PBEsol run on HfZr2O6 (C2, #5), -2.4% uniaxial strain along [100] finished: maximum first-shell bond length around oxygen = 1.959 Å, mean strain normal to the load axis = 0.907 %
PET-OMAD-S (machine-learned potential) run on InGa2Al2As5 (Cm, #8), +2% uniaxial strain along [010], other dimensions held finished: energy relative to the unstrained structure = 3.180 meV atom⁻¹, σ (uniaxial, tension positive) = 2.131 GPa
LDA run on YSiGeNbS8 (I-4m2, #119) finished: incompressibility = 89 GPa
PBEsol run on CaCd2P2 (P-3m1, #164), +2% biaxial strain in the (0001) plane finished: cell length a = 4.337 Å, c lattice constant = 6.835 Å, crystallographic density D_x = 4.875 g/cm3, mean nearest-neighbour distance = 2.707 Å, shortest bond length from Ca to its first coordination sphere = 2.988 Å, maximum first-shell bond length around calcium = 2.988 Å; vs experiment: unstrained CaCd2P2 (CaAl2Si2 type, P-3m1): a = 4.277, c = 7.031 Å (X-ray diffraction), density 4.87 g/cm³ (X-ray density, X-ray diffraction)